{"formula": "Fe4Zn3GaAl4", "sg": "Imm2, No. 44", "xc": "PBEsol", "mean distance from Zn to its 14 nearest neighbours [Å]": 2.720}